First-principles data

HSE06 hybrid DFT run on Au2SiS3 (Cmce, no. 64) finished: calculated min. direct gap = 3.03 eV
HSE06 hybrid DFT run on ZnIn2SiAs4 (I-4, no. 82) finished: calculated band gap E_g = 1.05 eV
r2SCAN meta-GGA run on Sc2WC2 (C2/c, no. 15) finished: magnetization M = 0.00 Bohr magnetons per atom
r2SCAN+rVV10 run on Ca4(SH)(OH)7 (P3m1, no. 156) finished: V/N = 11.8 Å3/atom
r2SCAN meta-GGA run on Ag2GaO3 (C2/m, no. 12) finished: V/N = 12.7 Å3/atom
r2SCAN meta-GGA run on Cu12Ga (R-3, no. 148) finished: V/N = 11.6 Å3/atom
r2SCAN meta-GGA run on Fe2VGa (Fm-3m, no. 225) finished: V/N = 12.2 Å3/atom
r2SCAN meta-GGA run on VGaGe (Fdd2, no. 43) finished: mass per unit volume = 7.27 g/cm³, energy relative to competing phases = 98 meV/atom, E_coh per atom = 3.98 eV per atom, DOS at the Fermi level = 0.30 per eV per atom
r2SCAN meta-GGA run on AlB2-type TaB2 (P6/mmm), (11-22) surface finished: surface energy γ = 1.71 J/m^2
r2SCAN meta-GGA run on CoIn2Sn (P42/mnm) finished: site magnetic moment (max.) = 1.01 μ_B, spontaneous magnetization = 0.13 T, absolute value of the spin polarization at E_F = 13 %, magnetic energy difference ΔE = E_other − E_FM (lowest-energy other order) = 6 meV per magnetic atom
r2SCAN+U+rVV10 run on Cr18Si5O33(CH3)5(BO3) (P3, no. 143) finished: calculated band gap E_g = 3.00 eV
r2SCAN meta-GGA run on (101) Zr7SnO16 surface (P-1, no. 2) finished: surface energy γ = 1.32 J/m^2
r2SCAN meta-GGA run on MgCoNi12Si11 (Pmm2, no. 25) finished: V/N = 12.1 Å3/atom
HSE06 hybrid DFT run on AgMg2GaSe4 (Pmn2_1, no. 31) finished: calculated band gap E_g = 2.60 eV
r2SCAN+rVV10 run on ZnBe4Te5 (I-4) finished: modulus of elasticity in shear = 39 GPa, Young's modulus (Y) = 95 GPa
HSE06+D3 run on BaO (Cmcm) finished: V/N = 20.3 Å3/atom
r2SCAN+U run on Ba5V3O13 (P6_3/m, no. 176) finished: site magnetic moment (max.) = 0.91 μ_B, spontaneous magnetization = 0.00 T, magnetic energy difference ΔE = E_other − E_FM (lowest-energy other order) = -3 meV per magnetic atom
r2SCAN meta-GGA run on Al4CO4 (I-4, no. 82) finished: magnetization M = 0.00 Bohr magnetons per atom
HSE06 hybrid DFT run on LaAlN2 (P4/nmm, no. 129) (remark: or more) finished: largest principal hole effective mass (HSE06) = 50 m0
r2SCAN meta-GGA run on ErMgNi (P-62m), (11-20) surface, another cut, no spin finished: surface energy γ = 1.19 J/m^2
r2SCAN meta-GGA run on LaY2Ag3F12 (P3, no. 143) finished: mass per unit volume = 5.96 g/cm³, energy relative to competing phases = 9 meV/atom, E_coh per atom = 5.10 eV per atom
r2SCAN+U run on Fe7In(P2O7)4 (P1, no. 1) finished: ΔH_f = -2.20 eV per atom
HSE06 hybrid DFT run on PbCdI4 (P21/c) finished: calculated band gap E_g = 3.45 eV
r2SCAN meta-GGA run on Ni7GeN (Pmma, no. 51) finished: calculated band gap E_g = 0.00 eV